BeZrSi (space group P63/mmc), (10-10) biaxial strain, ε = -0.75%; DFT (r2SCAN); frequency of the lowest Γ-point optical mode (negative values denote imaginary frequencies) 184.6 cm-1